Simulation summary

Compound & Case & Theory & d(Si–N) for the bond to the leaving group [Å] & new-bond length d(Si–F) [Å] & Angle between the newly bound group and the leaving group at the reaction center [degrees] \\
\hline
the second intermediate in the aqueous cleavage of the Si-N bond of Si(NH2)3-NH2 (a cluster model of silicon nitride) by F⁻ & 4 further explicit waters, etchant at 1 mol/L, associative path; at this point: adduct & B3LYP-D4/C-PCM & 1.762 & 1.730 & 92 \\